DFT results

When Y2UO6 (space group P-3m1) is calculated with r2SCAN, with faces that PET-OMat relaxed and DFT didn't, the formation energy of a 5 nm nanoparticle (slabs relaxed with an MLIP only) is -3.637 eV per atom.

We ran r2SCAN, with faces that PET-OMat relaxed and DFT didn't on Ba2EuO3 (space group P-3m1) and found that its formation energy of a 5 nm nanoparticle (slabs relaxed with an MLIP only) is -2.781 eV per atom.

We ran r2SCAN+rVV10, with faces that PET-OMat relaxed and DFT didn't on high-temperature monoclinic BiPO4 and found that its formation energy of a 5 nm nanoparticle (slabs relaxed with an MLIP only) is -2.096 eV per atom.

We ran r2SCAN, with faces that PET-OMat relaxed and DFT didn't on ThS (space group Fm-3m) and found that its formation energy of a 5 nm nanoparticle (slabs relaxed with an MLIP only) is -1.880 eV per atom.